Simulation summary

Compound  System  Method  Remark  Intrinsic activation energy (adsorbed state to transition state) [eV]  ΔE‡ relative to separated reactants [eV]  E(TS) − E(adsorbed products) [eV]  Overall Ea (max. rise from any state to a later state, incl. desorption) [eV]
(101) surface of α-cristobalite SiO2 with 4.9 Q³ silanols per nm²  reaction O-Sn(NMe2)3* + H2 → O-SnH(NMe2)2* + HNMe2 (co-reactant's ligand exchange; following O-H* + Sn(NMe2)4 → O-Sn(NMe2)3* + HNMe2; the grafted Sn is bonded to one O of the surface), in-plane supercell area of 1.63 nm²  rev-vdW-DF2//r²SCAN+rVV10  r2SCAN+rVV10 missed its lab check on barriers  0.74  0.64  1.20  0.74